Calculated properties

crystal & symmetry & theory & G-modulus [GPa] & Young's modulus [GPa] \\
\hline
tetragonal Hf3Ir2Sb4Zn & I-42d & r2SCAN & 49.4 & 132 \\